Calculations on C at a vacancy trap on the N sublattice of TiAlN2 (I4_1/amd) (3 Al and 3 Ti around the carbon atom) with r²SCAN yield a nearest C–Al separation of 2.01 angstrom, a nearest C–Ti separation of 2.05 angstrom and a d(C–V_N) with the vacancy at the nearest ideal N site of 0.04 angstrom.